DFT results

When a neutral zinc vacancy in trigonal ScPtZn [P31m] (pure-element reservoirs, 27-atom supercell) is calculated with r²SCAN+D3(BJ), the formation energy is 1.59 eV.
When the (010) facet of orthorhombic Ba3Au4 [Immm] (11.7 Å slab) is calculated with PBEsol, the surface formation energy is 0.63 J/m^2.
When the (010) facet of orthorhombic Sc3CoAg2 [Cmmm] (13.7 Å slab) is calculated with HSE12s (remark: doubtful: it includes the strain energy of another functional's geometry), the surface formation energy is 1.45 J/m^2.
When a neutral H interstitial in Ca2RuZn3 [R-3m] (24-atom cell, from the pure elements) is calculated with SG4 (remark: doubtful: it includes the strain energy of another functional's geometry), the formation energy is -0.31 eV.
When the (110) facet of tetragonal Mn2Fe3Pt2Ni3 [P4mm] (7.3 Å slab) is calculated with r²SCAN+rVV10 (remark: not the ground state), the WF is 4.68 eV.
When Ba4Zn2BiSb3 [Cm] is calculated with HSE06, the E_form is -0.96 eV atom⁻¹.
When the (100) facet of tetragonal Mg5LaY2 [I4/mmm] (13.2 Å slab) is calculated with HISS, the calculated band gap Eg is 0.00 eV.
We ran PBEsol on NbIr4Al5 [P4/mmm] and found that its minimum optical phonon frequency ω_min at the Γ point (imaginary modes negative) is 63.60 cm-1.